Calculated properties

At the DFT-PBEsol level, ZrVNb2N4 (P3m1) shows a frequency of the lowest Γ-point optical mode (negative values denote imaginary frequencies) of 112.0 cm^-1, a phonon-limited basal-plane resistivity at 300 K of 20.72 μΩ-cm, a phonon-limited electrical resistivity ρc at 300 K of 134.4 μΩ-cm, an electron-phonon coupling strength λ of 0.200 and a conduction-electron mean free path at 300 K of 9.450 nm.